- 4H-SiC (space group P63mc), Y on Si's site, 4H polytype, charge 0, spin 1/2, on the quasi-cubic site of Si, about Cs symmetry, nucleus: C with 4 Si at 1.86 to 1.89 Å, 2.91 Å from the atom with the most spin, mean of 2 alike: hybrid DFT (HSE06) principal ¹³C hyperfine value (smallest in size) 1.41 MHz, principal ¹³C hyperfine value (middle in size) 1.61 MHz, principal ¹³C hyperfine value (largest in size) 7.17 MHz, core-polarization part of the isotropic ¹³C hyperfine coupling -1.56 MHz